Crystal	Space group	System	Theory	Remark	Result
monoclinic FrAsH	C2/m, monoclinic	-	hybrid DFT (HSE06)	-	computed smallest direct gap 1.270 eV; hole mass (harmonic mean over directions) 0.616 m_e
hexagonal ordered Ge0.5SiSn0.5C	P6_3mc, hexagonal	V_Ge[0], 36-atom cell, from the pure elements	DFT (LDA)	doubtful: it includes the strain energy of another functional's geometry	formation energy 0.92 eV
rhombohedral IrPt3Ni3	R-3, rhombohedral	-	DFT-PBEsol	-	transverse speed of sound in a polycrystal 2.433 km/s; elastic Debye temperature 345.3 K
Sc4Pt3Ga	R-3m	(11-20) surface, 9.3 Å film	DFT-PBEsol	-	work function 3.65 eV